DFT results

amorphous Zr₀.₈₇Y₀.₁₃O₁.₉₃₅; r2SCAN+rVV10 (remark: a learned potential made the glass); cv (harmonic, 100 K): 0.176 J/(g K); cv (harmonic, 150 K): 0.279 J/(g K); cv (harmonic, 200 K): 0.359 J/(g K); cv (harmonic, 250 K): 0.417 J/(g K); cv (harmonic, 300 K): 0.459 J/(g K); cv (harmonic, 400 K): 0.511 J/(g K)
amorphous As₂₁Ge₃₈Se₄₁; r2SCAN+rVV10 (remark: a learned potential made the glass; this method failed its lab check; its conductivities tend to be low); Allen–Feldman thermal conductivity κAF at T = 600 K: 0.190 W/(m K)
amorphous Si₀.₇₄N₀.₂₆ (density 2.535 g/cm³); r2SCAN with HSE06's shift (remark: a learned potential made the glass; this method failed a lab check: refractive index); n at 633 nm: 3.611
amorphous As₁₇P₉Sb₂₃Se₅₁; r2SCAN with HSE06's shift (remark: a learned potential made the glass); n at 1550 nm: 3.330
amorphous Ge2Sb2Se4Te; r2SCAN+rVV10 (remark: a learned potential made the glass); ρ: 5.03 g cm⁻³
amorphous As₅S₄₄Se₅₁; r2SCAN+rVV10 (remark: a learned potential made the glass); average Z*(As): 1.67 e; average Z*(S): -0.22 e; average Z*(Se): 0.05 e
amorphous Fe73B22Si5; r2SCAN (remark: a learned potential made the glass); ρ: 7.10 g cm⁻³
amorphous As10Ge8Se82; r2SCAN with HSE06's shift (remark: a learned potential made the glass); n at 1550 nm: 2.621
amorphous O₀.₆₂₅Al₀.₂₅Si₀.₁₂₅, Cl incorporated on the O site, average over sites, Fermi level at the valence band maximum, referenced to the Cl₂ and O₂ molecules; r2SCAN (remark: the same calculation in HSE06 failed its lab check; a learned potential made the glass); formation energy in charge state +1: 1.55 eV; formation energy in charge state 0: 5.38 eV; formation energy in charge state -1: 8.63 eV
amorphous Hf₀.₅₆Y₀.₄₄O₁.₇₈; r2SCAN with HSE06's shift (remark: a learned potential made the glass); computed Tauc optical gap: 5.498 eV; n at 633 nm: 2.044
amorphous Si91Ca9 oxynitride with 12% N; r2SCAN+rVV10 (remark: a learned potential made the glass; the cells have voids); κ_min (Cahill-Pohl, 300 K): 1.1 W/(m K); high-temperature k_min from the Cahill model: 1.3 W/(m K); longitudinal acoustic (LA) sound velocity vLA: 6.24 km s⁻¹; shear wave velocity: 3.70 km s⁻¹
amorphous Zr₀.₅₃Si₀.₄₇O₂; r2SCAN+rVV10 (remark: a learned potential made the glass); cv (harmonic, 500 K): 0.672 J/(g K); cv (harmonic, 600 K): 0.705 J/(g K)